Calculated properties

Calculations on thermal ALD of Ir on Ir(111) from Ir(C2H4)2(acac), then chd (doses: 10 Pa for 2 s then 100 Pa for 10 s, with 5 s purges, acac: acetylacetonate, chd: 1,3-cyclohexadiene) with a mean-field microkinetic model on r2SCAN+rVV10//rev-vdW-DF2 (worse than guessing on published processes) (remark: this model missed its lab check; the model has no sink for the precursor's carbon, so any that stays limits growth; no growth of Ir, with solid C favoured; that may be false, as this functional puts deposition too far uphill) yield a net areal density of Ir atoms added per cycle at 300 °C of 0.00 atoms/nm².